Relaxed structures from a DFT study of Ga on Sn's site next to interstitial H in SnO2 (P42/mnm)

They can include metastable forms, forms that only their symmetry keeps from distorting, and reference structures, such as a clean host or a free molecule. Many lattices were held, and may come from another functional. Learned potentials proposed many of the starting structures, and made any amorphous part.

A supercell with the defect (1 Ga, 1 H, 48 O and 23 Sn atoms), relaxed in r2SCAN:
73
Lattice="0 0 -9.602 -9.5191 0 3.2007 4.7596 9.5191 0" pbc="T T T"
O -0.916 0.94 -7.996
Sn -2.365 2.392 -7.998
O 0.92 3.834 -8.002
O -0.89 5.724 -7.994
Sn 2.383 7.14 -7.954
O 0.907 8.59 -7.986
Sn -4.786 0.043 -6.438
O -8.052 1.426 -6.4
O -3.269 1.419 -6.379
O -6.227 3.295 -6.4
O -1.462 3.355 -6.405
Sn -4.773 4.755 -6.403
Sn 0.042 4.8 -6.398
O -3.291 6.192 -6.409
O -1.472 8.091 -6.388
Sn 4.727 9.498 -6.39
O 1.513 6.22 -6.329
O 3.279 8.06 -6.335
O -5.645 0.937 -4.802
O -0.893 0.966 -4.798
Sn -7.156 2.374 -4.799
Sn -2.349 2.409 -4.801
O -3.847 3.818 -4.804
O 0.881 3.801 -4.804
O -5.664 5.693 -4.797
O -0.865 5.788 -4.803
Ga 2.57 7.037 -4.802
Sn -2.435 7.135 -4.801
H 0.285 7.596 -4.8
O 0.829 8.413 -4.803
O -3.876 8.575 -4.801
O 1.509 6.223 -3.275
O 3.283 8.057 -3.268
Sn -4.788 0.044 -3.165
O -8.05 1.416 -3.207
O -3.27 1.418 -3.223
O -6.229 3.292 -3.199
O -1.461 3.354 -3.199
Sn -4.764 4.745 -3.197
Sn 0.042 4.8 -3.206
O -3.283 6.189 -3.195
O -1.465 8.087 -3.218
Sn 4.738 9.488 -3.209
O -0.916 0.933 -1.608
O -5.679 0.952 -1.576
Sn -7.169 2.373 -1.595
Sn -2.361 2.387 -1.604
O -3.843 3.795 -1.604
O 0.915 3.837 -1.598
O -5.634 5.676 -1.601
O -0.889 5.723 -1.607
Sn -2.374 7.141 -1.6
Sn 2.383 7.139 -1.65
O -3.824 8.589 -1.604
O 0.909 8.591 -1.617
O -8.071 1.431 0.006
O -3.275 1.442 0.002
O -6.244 3.316 -0.004
O -1.454 3.33 0.001
Sn -4.757 4.749 -0.004
Sn 0.012 4.785 0.001
O -3.272 6.189 0.002
O 1.478 6.223 0.001
O -1.459 8.083 0.001
O 3.272 8.074 -0.001
Sn 0.02 9.515 0
Sn 4.737 9.512 -0.003
O -5.677 0.954 1.578
Sn -7.161 2.382 1.594
O -3.854 3.806 1.604
O -5.667 5.689 1.596
Sn -2.377 7.144 1.599
O -3.855 8.572 1.603

A supercell with the defect (1 Ga, 1 H, 48 O and 23 Sn atoms), relaxed in HSE06:
73
Lattice="0 0 -9.602 -9.5191 0 3.2007 4.7596 9.5191 0" pbc="T T T"
O -0.918 0.932 -7.997
Sn -2.364 2.391 -7.998
O 0.919 3.839 -8.002
O -0.895 5.715 -7.995
Sn 2.382 7.139 -7.954
O 0.907 8.597 -7.985
Sn -4.791 0.047 -6.44
O -8.055 1.434 -6.399
O -3.276 1.426 -6.382
O -6.227 3.292 -6.401
O -1.46 3.345 -6.405
Sn -4.772 4.755 -6.403
Sn 0.041 4.8 -6.398
O -3.292 6.199 -6.407
O -1.47 8.086 -6.389
Sn 4.728 9.497 -6.39
O 1.509 6.224 -6.335
O 3.286 8.052 -6.34
O -5.649 0.933 -4.803
O -0.899 0.955 -4.799
Sn -7.157 2.377 -4.8
Sn -2.349 2.406 -4.801
O -3.843 3.823 -4.804
O 0.885 3.81 -4.803
O -5.664 5.686 -4.798
O -0.871 5.777 -4.803
Ga 2.582 7.029 -4.801
Sn -2.433 7.137 -4.802
H 0.29 7.609 -4.799
O 0.824 8.428 -4.801
O -3.871 8.582 -4.801
O 1.507 6.225 -3.268
O 3.29 8.048 -3.262
Sn -4.792 0.047 -3.163
O -8.052 1.424 -3.206
O -3.275 1.424 -3.222
O -6.228 3.288 -3.2
O -1.459 3.344 -3.2
Sn -4.76 4.743 -3.199
Sn 0.04 4.8 -3.206
O -3.285 6.196 -3.196
O -1.463 8.082 -3.217
Sn 4.738 9.487 -3.209
O -5.682 0.948 -1.576
O -0.918 0.927 -1.608
Sn -7.17 2.375 -1.596
Sn -2.36 2.386 -1.604
O -3.838 3.801 -1.603
O 0.915 3.842 -1.597
O -5.63 5.665 -1.602
O -0.894 5.715 -1.607
Sn -2.374 7.141 -1.6
Sn 2.383 7.138 -1.648
O -3.824 8.593 -1.603
O 0.909 8.598 -1.616
O -8.074 1.439 0.005
O -3.278 1.448 0.002
O -6.242 3.311 -0.004
O -1.453 3.323 0
Sn -4.755 4.746 -0.002
Sn 0.011 4.785 0.001
O -3.274 6.195 0.002
O 1.475 6.227 0.001
O -1.458 8.077 0.001
O 3.274 8.069 -0.001
Sn 0.02 9.514 0
Sn 4.737 9.511 -0.002
O -5.681 0.95 1.576
Sn -7.163 2.384 1.593
O -3.85 3.812 1.605
O -5.667 5.683 1.596
Sn -2.378 7.143 1.599
O -3.852 8.579 1.604

A supercell with the defect (1 Ga, 1 H, 48 O and 23 Sn atoms), relaxed in PBEsol:
73
Lattice="0 0 -9.602 -9.5191 0 3.2007 4.7596 9.5191 0" pbc="T T T"
O -0.902 0.954 -7.995
Sn -2.365 2.394 -7.997
O 0.907 3.822 -8.002
O -0.874 5.738 -7.993
Sn 2.385 7.14 -7.953
O 0.895 8.577 -7.987
Sn -4.781 0.036 -6.434
O -8.037 1.412 -6.4
O -3.252 1.406 -6.379
O -6.238 3.305 -6.4
O -1.479 3.376 -6.403
Sn -4.772 4.753 -6.403
Sn 0.047 4.803 -6.399
O -3.273 6.176 -6.409
O -1.491 8.105 -6.389
Sn 4.724 9.498 -6.389
O 1.535 6.207 -6.327
O 3.26 8.073 -6.328
O -5.626 0.948 -4.802
O -0.873 0.984 -4.797
Sn -7.155 2.372 -4.799
Sn -2.348 2.411 -4.8
O -3.862 3.806 -4.803
O 0.859 3.785 -4.804
O -5.646 5.707 -4.798
O -0.822 5.837 -4.802
Ga 2.567 7.041 -4.801
Sn -2.44 7.138 -4.801
H 0.249 7.547 -4.799
O 0.81 8.379 -4.803
O -3.896 8.562 -4.801
O 1.53 6.211 -3.277
O 3.264 8.069 -3.273
Sn -4.783 0.037 -3.168
O -8.036 1.401 -3.209
O -3.253 1.405 -3.224
O -6.244 3.303 -3.199
O -1.477 3.375 -3.199
Sn -4.767 4.745 -3.196
Sn 0.047 4.802 -3.205
O -3.266 6.173 -3.196
O -1.482 8.1 -3.217
Sn 4.736 9.486 -3.209
O -0.902 0.947 -1.609
O -5.662 0.963 -1.579
Sn -7.171 2.369 -1.596
Sn -2.362 2.389 -1.605
O -3.859 3.783 -1.604
O 0.904 3.825 -1.597
O -5.622 5.694 -1.602
O -0.872 5.737 -1.606
Sn -2.374 7.141 -1.6
Sn 2.385 7.139 -1.65
O -3.837 8.579 -1.604
O 0.897 8.578 -1.616
O -8.057 1.417 0.007
O -3.261 1.432 0.002
O -6.259 3.328 -0.006
O -1.466 3.342 0.001
Sn -4.759 4.75 -0.005
Sn 0.014 4.786 0.002
O -3.258 6.177 0.002
O 1.494 6.212 0.001
O -1.472 8.095 0.001
O 3.258 8.086 -0.001
Sn 0.021 9.516 0
Sn 4.734 9.514 -0.003
O -5.66 0.965 1.58
Sn -7.159 2.38 1.594
O -3.869 3.794 1.602
O -5.652 5.702 1.597
Sn -2.377 7.145 1.599
O -3.872 8.559 1.603

A supercell with the defect (1 Ga, 1 H, 48 O and 23 Sn atoms), relaxed in RPBE:
73
Lattice="0 0 -9.602 -9.5191 0 3.2007 4.7596 9.5191 0" pbc="T T T"
O -0.871 0.988 -7.996
Sn -2.365 2.394 -7.997
O 0.879 3.788 -8.003
O -0.845 5.77 -7.994
Sn 2.386 7.139 -7.953
O 0.869 8.545 -7.987
Sn -4.779 0.036 -6.434
O -8.008 1.378 -6.401
O -3.223 1.374 -6.379
O -6.265 3.335 -6.398
O -1.505 3.406 -6.404
Sn -4.772 4.753 -6.403
Sn 0.048 4.801 -6.399
O -3.245 6.143 -6.41
O -1.514 8.133 -6.386
Sn 4.723 9.499 -6.389
O 1.561 6.174 -6.33
O 3.229 8.11 -6.33
O -5.599 0.975 -4.802
O -0.842 1.017 -4.797
Sn -7.155 2.369 -4.799
Sn -2.347 2.411 -4.8
O -3.89 3.772 -4.802
O 0.833 3.755 -4.804
O -5.617 5.74 -4.798
O -0.805 5.857 -4.803
Ga 2.564 7.05 -4.801
Sn -2.442 7.133 -4.801
H 0.238 7.542 -4.799
O 0.804 8.358 -4.803
O -3.925 8.529 -4.801
O 1.554 6.18 -3.274
O 3.235 8.104 -3.271
Sn -4.781 0.037 -3.168
O -8.007 1.367 -3.209
O -3.225 1.373 -3.224
O -6.271 3.333 -3.199
O -1.503 3.405 -3.199
Sn -4.768 4.745 -3.195
Sn 0.047 4.8 -3.205
O -3.237 6.139 -3.195
O -1.504 8.127 -3.219
Sn 4.737 9.486 -3.209
O -5.634 0.995 -1.578
O -0.873 0.98 -1.609
Sn -7.171 2.368 -1.596
Sn -2.361 2.389 -1.605
O -3.888 3.75 -1.603
O 0.875 3.791 -1.597
O -5.59 5.729 -1.601
O -0.843 5.769 -1.606
Sn -2.372 7.141 -1.6
Sn 2.386 7.138 -1.649
O -3.861 8.547 -1.605
O 0.871 8.547 -1.616
O -8.028 1.384 0.007
O -3.233 1.401 0.002
O -6.286 3.36 -0.006
O -1.494 3.374 0
Sn -4.759 4.751 -0.005
Sn 0.014 4.785 0.002
O -3.229 6.144 0.002
O 1.522 6.179 0.001
O -1.498 8.126 0.001
O 3.231 8.117 -0.001
Sn 0.023 9.516 0
Sn 4.734 9.514 -0.003
O -5.63 0.998 1.58
Sn -7.158 2.379 1.594
O -3.897 3.761 1.602
O -5.624 5.733 1.597
Sn -2.375 7.145 1.599
O -3.898 8.526 1.603
